Simulation summary

C$_{20}$H$_{10}$Cl$_{2}$N$_{2}$ (space group No. 15) by r2SCAN+rVV10 => energy spacing of the two uppermost valence bands 0.00 eV
tetragonal Rb2ThBr5Cl (space group I4mm, No. 107) by r2SCAN+rVV10 => energy spacing of the two uppermost valence bands 0.01 eV